Calculated properties

Calculations on a (10-10)-oriented surface of InSbTe2 (R-3m, no. 166) (7.7 Å thin film) with DFT (r2SCAN) yield an ionization potential of 4.55 eV.